DFT results

Compound, Symmetry, Theory, Phonon energy at 50% accumulation of the 77 K electrical resistivity [meV]
Ge3 Ni1 Tb1, "Cmmm, no. 65", r2SCAN, 12
Pd2 Si1 Sn1 Sr1, "P4/nmm, no. 129", r2SCAN, 6.9